First-principles data

Cl-for-Al substitution at the Σ5 (210)[001] symmetric tilt grain boundary in NiAl of CsCl type, area per solute atom of 0.73 nm² | DFT-r2SCAN (remark: not checked against measurements) | energy change on moving the solute from a substitutional site in bulk NiAl to the most stable segregation site: -2.09 eV